Crystal; Method; Remark; Dissociation energy at 0 K [eV]
gas-phase dissociation Sc(MeCp)⁻ → Sc + MeCp⁻; ωB97M-V//ωB97X-D3(BJ); not checked against measurements; 2.37
gas-phase dissociation BMe2(iPr)⁺ → BMe2⁺ + iPr; ωB97M-V//ωB97X-D3(BJ); not checked against measurements; 1.09